Simulation summary

Cu6IrNi (P4/mmm, No. 123) was studied in PET-OMat-S (machine-learned potential), where its shear modulus (Hill average) equals 52.09 GPa, its Young's modulus (Hill average) equals 142.0 GPa, its elastic constant C11 equals 277.7 GPa, its elastic constant C12 equals 86.16 GPa, its elastic constant C13 equals 159.5 GPa and its elastic constant C33 equals 188.0 GPa.